Calculated properties

crystal; symmetry; theory; remark; ΔE_mix vs. P4/mmm LaMoN2 and P4/mmm LaWN2 [meV/atom]
WMo2La3N6; C2/m, #12; LAK; doubtful: it includes the strain energy of another functional's geometry; -8.002